Calculated properties

PBEsol ΔSCF on r2SCAN+rVV10 geometries gives a surface In atom (bonded to 4 O, and to F of the adsorbate; 1.0 Å below the adsorbate-free surface's top heavy atom) beside intact adsorbed XeF2 on bare amorphous InGaZnO4 (coverage 0.86 per nm²) (remark: its lab check passed, but had no case like this; one small patch, and a learned potential made the glass; at best metastable, as a reacted form is lower) an In 3d5/2 chemical shift referenced to the substrate's own In 3d5/2 line of -0.17 eV.
r2SCAN ΔSCF on r2SCAN+rVV10 geometries predicts that a surface In atom (bonded to 3 P, and to Cl of the adsorbate; 0.3 Å below the adsorbate-free surface's top heavy atom) beside the adsorbed product of the step HfCl4 → HfCl3* + Cl* on pristine InP (110) facet (coverage 0.68 per nm²) (remark: its lab check passed, but had no case like this; the product may have lower forms) has an In 3d5/2 chemical shift referenced to the substrate's own In 3d5/2 line of 0.07 eV, an initial-state contribution to the In 3d5/2 core-level shift relative to the substrate peak of -0.22 eV and a final-state contribution to the In 3d5/2 core-level shift relative to the substrate peak of 0.29 eV.
PBEsol ΔSCF on r2SCAN+rVV10 geometries predicts that a surface In atom (bonded to 4 F and 2 O; 1.3 Å below the surface's top heavy atom) of F-terminated bixbyite In2O3(111) (10.1 F nm⁻²) (remark: its lab check passed, but had no case like this; one of several forms of this termination) has an In 3d5/2 chemical shift referenced to the substrate's own In 3d5/2 line of 1.02 eV.